Ia-3 Dy2O3(110) on F-43m GaP(110) / r2SCAN+rVV10 with HSE06 band edges (remark: 4f levels left out) / valence band offset of Dy$_2$O$_3$ with respect to GaP: -2.81 eV / conduction band offset of Dy$_2$O$_3$ with respect to GaP: 0.467 eV
Fd$\bar{3}$m Ge(110)/Pnma Sr$_3$SiO(100) junction / r2SCAN+rVV10 with HSE06 band edges / valence band offset of Ge with respect to Sr$_3$SiO: -0.00768 eV / conduction band offset of Ge with respect to Sr$_3$SiO: -0.0200 eV
I4/mmm Ba$_2$ZnN$_2$(110)/I$\bar{4}$2d CuGaSe$_2$(101) junction / r2SCAN+rVV10 with HSE06 band edges / valence band offset of Ba$_2$ZnN$_2$ with respect to CuGaSe$_2$: -0.386 eV / conduction band offset of Ba$_2$ZnN$_2$ with respect to CuGaSe$_2$: -0.566 eV
Fm$\bar{3}$m PbS(110)/Pm$\bar{3}$m Ca$_3$PN(110) junction, lattice match 2 / r2SCAN+rVV10 with HSE06 band edges / valence band offset of PbS with respect to Ca$_3$PN: -0.522 eV / conduction band offset of PbS with respect to Ca$_3$PN: -1.70 eV
Fm-3m K2SnCl6(110) on F-43m GaAs(110) / r2SCAN+rVV10 with HSE06 band edges / valence band offset of K$_2$SnCl$_6$ with respect to GaAs: -3.09 eV / conduction band offset of K$_2$SnCl$_6$ with respect to GaAs: -0.699 eV
Cmce P(010)/Fd$\bar{3}$m Si(110) junction, lattice match 2 / r2SCAN+rVV10 with HSE06 band edges / valence band offset of P with respect to Si: 1.26 eV / conduction band offset of P with respect to Si: 0.539 eV
Pnma BaBr$_2$(100)/Immm Rb$_2$PtS$_2$(001) junction / r2SCAN+rVV10 with HSE06 band edges / valence band offset of BaBr$_2$ with respect to Rb$_2$PtS$_2$: -4.40 eV / conduction band offset of BaBr$_2$ with respect to Rb$_2$PtS$_2$: -1.62 eV
Fm$\bar{3}$m BaO(100)/P6$_3$/mmc Al$_5$C$_3$N(0001) junction / r2SCAN+rVV10 with HSE06 band edges / valence band offset of BaO with respect to Al$_5$C$_3$N: -1.47 eV / conduction band offset of BaO with respect to Al$_5$C$_3$N: -0.540 eV
I4/mmm SnF4(001) on Cmcm Sr2Ta2O7(010) / r2SCAN+rVV10 with HSE06 band edges / valence band offset of SnF$_4$ with respect to Sr$_2$Ta$_2$O$_7$: -4.51 eV / conduction band offset of SnF$_4$ with respect to Sr$_2$Ta$_2$O$_7$: -3.33 eV
F$\bar{4}$3m CdS(110)/Cmcm Gd$_3$NbO$_7$(100) junction / r2SCAN+rVV10 with HSE06 band edges (remark: 4f levels left out) / valence band offset of CdS with respect to Gd$_3$NbO$_7$: 0.753 eV / conduction band offset of CdS with respect to Gd$_3$NbO$_7$: -1.40 eV
P6$_3$/mmc CuScO$_2$(11$\bar{2}$0)/I$\bar{4}$2d CuGaS$_2$(101) junction / r2SCAN+rVV10 with HSE06 band edges / valence band offset of CuScO$_2$ with respect to CuGaS$_2$: -0.237 eV / conduction band offset of CuScO$_2$ with respect to CuGaS$_2$: 1.23 eV
I$\bar{4}$2d CaGeN$_2$(110)/R$\bar{3}$m RbTmO$_2$(10$\bar{1}$4) junction / r2SCAN+rVV10 with HSE06 band edges (remark: 4f levels left out) / valence band offset of CaGeN$_2$ with respect to RbTmO$_2$: 1.57 eV / conduction band offset of CaGeN$_2$ with respect to RbTmO$_2$: 0.461 eV
P4/nmm BiOF(001)/Pnma SrTa$_2$O$_6$(001) junction / r2SCAN+rVV10 with HSE06 band edges / valence band offset of BiOF with respect to SrTa$_2$O$_6$: -0.0371 eV / conduction band offset of BiOF with respect to SrTa$_2$O$_6$: -0.637 eV
F$\bar{4}$3m InAs(110)/P6$_3$/m Ba$_4$Ta$_2$O$_9$(10$\bar{1}$0) junction / r2SCAN+rVV10 with HSE06 band edges / valence band offset of InAs with respect to Ba$_4$Ta$_2$O$_9$: 1.72 eV / conduction band offset of InAs with respect to Ba$_4$Ta$_2$O$_9$: -3.58 eV
F$\bar{4}$3m BAs(110)/Pnma CaZrO$_3$(001) junction / r2SCAN+rVV10 with HSE06 band edges / valence band offset of BAs with respect to CaZrO$_3$: 4.40 eV / conduction band offset of BAs with respect to CaZrO$_3$: 0.522 eV
R$\bar{3}$c Fe$_2$O$_3$(0001)/F$\bar{4}$3m InP(111)B junction / r2SCAN+rVV10 with HSE06 band edges / valence band offset of Fe$_2$O$_3$ with respect to InP: -1.23 eV / conduction band offset of Fe$_2$O$_3$ with respect to InP: 0.833 eV